DFT results

LaNi2 (No. 139), element: Ni / r2SCAN, initial state alone / mean Ni 2p3/2 core-electron binding energy (CEBE) neglecting final-state effects: 852.32 eV / range of initial-state Ni 2p3/2 binding energies across sites: 0.02 eV
ThMo2 (No. 227) / r²SCAN / formation energy per atom: 0.17 eV atom⁻¹
ZrCuGeP (No. 129) / r²SCAN / formation energy per atom: -0.76 eV atom⁻¹
La2ZnAs4 (No. 115) / r2SCAN+rVV10 / magnetization M: 0.00 μB per atom
CuBe2GaS4 (No. 82), temperature: 300, bands: hse06, carriers: holes, doping: 19 / strained cells' stresses (r2SCAN) / AMSET input longitudinal modulus: 163 GPa
BaSb2Se4 (No. 14) / r2SCAN+rVV10 / formation energy per atom: -0.94 eV atom⁻¹
Hg3SiF6 (No. 10) / r2SCAN with independent particles and HSE06's gap / polarization anisotropy of the absorption onset: 2.30 eV
CsKTe (No. 129), element: Cs / PET-MAD, harmonic (on a structure that the potential relaxed and DFT didn't) / MLIP-predicted lowest ω_opt(Γ) (< 0 if imaginary): 38 cm^-1 / maximum phonon frequency at Γ from a machine-learned interatomic potential (no NAC): 138 cm^-1 / MLIP-predicted frequency of the softest cell-doubling mode (negative for an unstable mode): 18 cm^-1 / frequency of the most unstable phonon mode with a machine-learned interatomic potential (negative, or 0 if all modes are stable): 0 cm^-1 / maximum phonon frequency (machine-learning potential): 157 cm^-1 / first moment of the normalised phonon DOS from a machine-learned potential: 74 cm^-1
RhAsSe (P213) / HSE / calculated E_gap: 1.53 eV
Ca3Tl (Fm-3m) / r²SCAN / formation energy per atom: -0.21 eV atom⁻¹
BeF6 (No. 139) / HSE06, on the structure from r2SCAN, of the electrons alone, at long wavelengths / optical birefringence from the HSE06 hybrid functional: 0.116 / refractive index n (HSE06): 1.296
Tl3PS4 (I-43m) / r²SCAN / m_e*: 0.97 m_e
Li3FeF6 (No. 146), double counting: following, kelvin: 600 / PBEsol+DMFT at 600 K, paramagnetic / DMFT gap in the paramagnetic phase: 6.0 eV / maximum persistent local moment μ_loc (one Cartesian component, paramagnetic DMFT): 4.8 μB / largest instantaneous local magnetic moment along one axis from DMFT: 4.83 μB
NdZnSbO (No. 129) / r²SCAN / density ρ: 6.94 g/cc / energy relative to competing phases: -44 meV per atom
Rb6(TeO3)TeF2 (No. 160) / r2SCAN with independent particles and HSE06's gap, where absorption reaches 1 per μm (remark: by direct transitions alone, 0.07 eV above the indirect gap) / threshold energy hν for an absorption coefficient of 1 per micron: 3.20 eV
LaZrTaO6 (No. 150) / r²SCAN / maximum thickness-mode coupling k_t² for longitudinal bulk acoustic waves: 0.3 % / piezoelectric coefficient e_33 along the direction of its maximum: 0.36 C/m² / maximum effective transverse piezoelectric coefficient e31,f: 1.03 C/m² / hydrostatic piezoelectric charge coefficient: 0.0 pC/N
BaCa2PN (Cc) / HSE / calculated min. direct gap: 1.91 eV
Sr5Sn3 (I4/mcm) / r²SCAN / root-mean-square band velocity at E_F: 1.92 10⁵ m/s / middle plasma frequency divided by the lowest: 1.1
InGeP (No. 156) / r²SCAN / volume per atom: 24.8 Å^3/atom
Ho5Ru2Cu3 (R-3m) / r²SCAN / density ρ: 10.32 g/cc / energy relative to competing phases: 9 meV per atom / Fermi-level density of states: 0.48 per eV per atom
NbAuAl (No. 194) / r2SCAN+rVV10 / electric field gradient V_zz at the Al site: 2.75 10²¹ V/m² / asymmetry parameter of the electric field gradient at the aluminum site: 0.00 / highest ²⁷Al NQR frequency: 2.93 MHz
Sr2ScO3Cl (No. 129) / r2SCAN+rVV10 / volume per atom: 16.6 Å^3/atom
CaCl2F8 (No. 97) / r²SCAN / density ρ: 2.75 g/cc / energy relative to competing phases: 58 meV per atom / cohesive energy: 2.65 eV atom⁻¹
LaCuAl4Ge2 (No. 166) / GGA-PBEsol / room-temperature resistivity: 17.5 μΩ-cm
double perovskite Ba2MgMoO6 / r²SCAN / m_e*: 1.19 m_e
Y2Pd6B (No. 123), compare: structure / RPBE against the same structure / DFT-RPBE total energy minus that of the lower structure reported for this attempt: 41 meV per atom
KCu3Te3 (Pm-3n), compare: mixture / BEEF-vdW / BEEF-vdW formation energy: -0.291 eV atom⁻¹ / Bayesian error estimate for the energy of formation (BEEF-vdW): 0.064 eV atom⁻¹ / ensemble spread of the energy of decomposition into competing phases: 34 meV per atom / ensemble fraction with E < E(competing-phase mixture): 23 %
Rb2MgGeCl6 (No. 26) / at 0 K, r2SCAN+rVV10 / maximum clamped Pockels coefficient r^S: 23.69 pm/V / clamped (n³r)_max: 140.2 pm/V / maximum clamped EO figure of merit n³r/ε_r (ε_r in the field direction): 12.87 pm/V
LaPt6B2 (No. 191) / r²SCAN / magnetization M: 0.00 μB per atom
ThRh2 (No. 194) / phonons alone in r2SCAN, at 300 K / electronic mean free path ℓ at room temperature: 11.0 nm
Si8BAs (No. 1) / r²SCAN / magnetization M: 0.00 μB per atom
BaRhBi3 (I4mm) / r²SCAN / volume per atom: 30.2 Å^3/atom